Computed values

Tl4Pt2S2TeSe (Cm)
functional: DFT-HSE06
remark: doubtful
computed Eg^dir: 0.726 eV

Na2TeF6 (P-31m)
functional: DD-RSH-CAM
computed Eg^dir: 8.161 eV